Computed values

1. La$_{6}$YTe$_{8}$ [No. 225]: r2SCAN+rVV10 density of electronic states at ε$_{F}$ 0.53 per eV per atom
2. GdCuGe [No. 194]: r2SCAN meta-GGA density of electronic states at ε$_{F}$ 0.22 per eV per atom
3. Sc$_{5}$ZrIn$_{6}$ [No. 71]: r2SCAN meta-GGA density of electronic states at ε$_{F}$ 0.54 per eV per atom
4. CrMn [Pm-3m]: r2SCAN meta-GGA density of electronic states at ε$_{F}$ 0.66 per eV per atom
5. LaNiAgGa$_{2}$ [No. 129]: r2SCAN meta-GGA density of electronic states at ε$_{F}$ 0.62 per eV per atom
6. Y3Rh4Zn [P4/mmm]: r2SCAN meta-GGA density of electronic states at ε$_{F}$ 0.32 per eV per atom
7. Hf$_{9}$Ni$_{11}$ [No. 87]: r2SCAN meta-GGA density of electronic states at ε$_{F}$ 0.50 per eV per atom
8. WFe$_{4}$Zn [No. 216]: r2SCAN meta-GGA density of electronic states at ε$_{F}$ 0.56 per eV per atom